According to PBE, the (100) face of GaAl₃N₄ [#31] (7.8 Å film) (remark: doubtful: it includes the strain energy of another functional's geometry) has a surface energy per unit area of 2.14 J m⁻². According to B3LYP, Ti_Ga (site 1 of 2) in Ga₂InP₃ [#156] (1 in 8) has a theoretical HOMO-LUMO gap of 0.000 eV. At the HSE03 level, a sheet of Sn₂S₃Se [#26] (1 layer) (remark: doubtful) shows an ionization potential (IP) of 6.85 eV. According to PBEsol, neutral v_Pd in PdCu₂O₄ [#15] (28-atom cell) (remark: doubtful) has a net spin magnetisation per cell of 0.400 μB and a largest single-site spin moment (m_max) of 0.050 μB. According to LDA, a sheet of Hf₂SnS₆ [#12] (1 layer) has an electron band mass of 0.46 m₀. According to PBEsol, Y₃InAl₄O₁₂ [#146] (remark: doubtful) has a m_h* (harmonic average over directions) of 2.857 m₀. According to r2SCAN, MoO₃-II [#11] (remark: doubtful: it includes the strain energy of another functional's geometry) has a heat of formation of -2.09 eV per atom. Measurements on MoO3 (molybdite, Pnma) find a formation enthalpy of -745.2 kJ/mol (298 K). At the PET-OMAD-S (machine-learned potential) level, the (0001) face of ScSn₃ [#194] (11.3 Å film) shows a surface energy per unit area of 0.39 J m⁻².